First-principles data

## amorphous HfO2 with 6.7 F atoms/nm², C atom (bonded to 2 O) of intact adsorbed CO2, coverage = 0.84/nm2
r²SCAN ΔSCF on r²SCAN+rVV10 geometries results
remark: not checked against measurements; one small patch, and a learned potential made the glass; the surface is metastable, as it has a lower form; a bond of the surface opens; less sure, as electrons probably drifted into a level that the hole pulls down
ΔBE(C 1s) vs. gas-phase CO2 (reference C bonded to 2 O): -0.61 eV
final-state term of ΔBE(C 1s) vs. gas-phase CO2 (reference C bonded to 2 O): -2.05 eV

## OH-terminated amorphous InGaZnO4 (6.9 OH nm⁻²), band of the symmetric C-H stretch of CH3 bonded to Si (the higher in wavenumber of 2 such; one mode per cell) at the reacting site after the step O-H* + O-SiMe2(NMe2)* → (O)2SiMe2* + HNMe2 (earlier: SiMe2(NMe2)2 binds at O-H and loses NMe2 as HNMe2), 1.2 nm² supercell
rev-vdW-DF2 results
remark: not checked against measurements; one small patch, and a learned potential made the glass; the product may have lower forms
IR intensity per cell from the dynamic dipole normal to the surface: 3.9 km/mol

## cubic Y2O3 (Ia-3), Al on Y's site next to Si on Y's site, charge -1, on the Y site with 6 O at 2.28 Å and the Y site with 6 O at 2.25 to 2.33 Å, atom: O with 1 Al at 1.79 Å and 2 Y at 2.26 to 2.40 Å, 1.8 Å from the defect
r²SCAN ΔSCF results
remark: such values missed their lab check
ΔEB(O 1s) relative to the perfect crystal: -0.87 eV
initial-state contribution to the O 1s core-level shift relative to the perfect crystal: -0.95 eV
final-state term of the O 1s CLS (referenced to the defect-free bulk): 0.08 eV

## MgZnO2 (Pmc21) with Al replacing 12.5% of the Zn atoms, i.e. 2.6×10²¹ Al atoms per cm³, ordered alloy, neutral dopants in a periodic supercell, undoped r2SCAN lattice parameters, without SOC
LAK on r²SCAN geometries results
remark: not checked against measurements
energy shift upon doping of the lowest component of the split valence band maximum: -0.500 eV
spectral weight w of the lowest-lying state split from the VB edge: 11 %
doping-induced shift of the second-lowest sublevel of the split valence band edge: -0.055 eV
spectral weight carried by the second-lowest component of the split valence band maximum: 72 %

## AlN(10-10) with all Al on-top sites singly occupied by OH and all N on-top sites by H, band of the N-H stretch of hydrogen-bonded NH bonded to three Al (one mode per cell) at the reacting site after the step O-H* + HfCl4 → O-HfCl3* + HCl, 0.9 nm² supercell
HSE06-D3(BJ) results
remark: not checked against measurements; this method's intensities are noisy here, and weak ones by twofold or more; the product may have lower forms
IR intensity per cell from the dynamic dipole normal to the surface: 31 km/mol

## Al(CH3)I on the Al/Cu-terminated η2-CuAl(001) surface, with a the longest and b the shortest cell axis
optB88-vdW//rev-vdW-DF2 results
remark: the same calculation in rev-vdW-DF2 missed its lab check
E_form using solid Al and CH4, HI and H2 gases as references: -1.78 eV

## alpha-quartz SiO2, magnesium–boron defect pair (Mg_Si–B_Si), most stable geometry for each charge state
HSE06 results
remark: energies and stresses disagree on it; not checked against measurements
ΔV_rel (q = -2, EF = EV): 5.5 Å3
relaxation volume for q = -2, EF at the CBM: -28.2 Å3

## CHCHCH surface species on C54-TiSi2(131) with Si and Ti in the outermost layer (axis lengths a < b < c)
rev-vdW-DF2 results
minimum adsorbate–surface C–Si distance: 1.90 Å
minimum adsorbate–surface C–Ti distance: 2.22 Å
longest carbon-hydrogen bond length in the adsorbate: 1.11 Å
maximum C-C bond length within the adsorbate: 1.44 Å

## an extra Nb atom in amorphous Hf41Si11N48, relaxed from the largest voids, mean over sites
r2SCAN results
remark: not checked against measurements; a learned potential made the glass
solution energy with respect to elemental bulk Nb: 0.84 eV

## C (Fd-3m), N on C's site at the Lomer edge dislocation, Burgers vector 1/2⟨110⟩, line along ⟨110⟩, glide plane (001), core structure: 5/7 ring, one defect per 10.1 Å of line
r2SCAN results
remark: the crystal between the cell's cores is strongly sheared
distance between N and its closest neighboring atom at the core, charge 0: 1.47 Å
Löwdin charge on N at the dislocation core in charge state 0: -0.19 e
m_Hirshfeld(N) at the dislocation core, q = 0: 0.11 μ_B
distance from the dislocation core center to the most stable site, q = 0: 1.9 Å
percentage excess in Voronoi volume, in the pristine core, at its preferred site in charge state 0: 14.4 %

## volume diffusion of thorium in iridium
rev-vdW-DF2 results
remark: the same calculation in r2SCAN missed its lab check
diffusion activation energy Q, including any defect formation: 3.13 eV

## amorphous In-Zn mixed oxide with a molar In-to-Zn ratio of 1:2, O atom (bonded to 2 In and 2 Zn; 3.60 Å from the defect) at interstitial H (charge +1; as a hydroxyl; nearest metals Zn at 2.4 Å, Zn at 2.4 Å, Zn at 2.5 Å, Zn at 2.6 Å and In at 2.8 Å)
LAK on r²SCAN geometries results
remark: such values missed their lab check; a learned potential made the glass
¹⁷O QCC (C_Q): -1.69 MHz

## V2N (No. 162), migration of the antimony interstitial
optB86b-vdW on r²SCAN geometries results
remark: not checked against measurements
migration energy in the (001) plane: 2.48 eV
upper bound on the migration barrier for three-dimensional diffusion: 3.19 eV
solution energy at the highest saddle point, relative to bulk Sb: 9.41 eV

## GaAlSb2 (P-4m2), In on Ga's site, an ordered alloy, in the growth that favours it most, with chemical potentials relative to the elements of 0 eV for In and -0.01 eV for Ga
r²SCAN+rVV10 with HSE06 band edges results
remark: not checked against measurements
ΔEf(q = 0) with the Fermi energy at the VBM: 0.06 eV
formation energy with the Fermi level at midgap: 0.06 eV

## monoclinic ZrO2, substitutional mercury on the zirconium site, charge -1, spin 1/2, about C1 symmetry, nucleus: Hg with 6 O at 2.12 to 2.43 Å, part of the defect, 2.2 Å from the atom with the most spin
HSE06 results
remark: this charge is never the stable one; the isotropic part lacks core polarization
¹⁹⁹Hg hyperfine tensor eigenvalue of smallest absolute value: -1685 MHz
intermediate-magnitude principal value of the ¹⁹⁹Hg hyperfine tensor: -1753 MHz
¹⁹⁹Hg hyperfine tensor eigenvalue of largest absolute value: -2065 MHz

## AbA/BaB/AbA-stacked 3-layer WSe2, stacking listed bottom to top, anions in uppercase
rev-vdW-DF2 results
remark: not checked against measurements; sensitive to the choice of valence shells
areal binding energy per interlayer interface: 23.03 meV/Å^2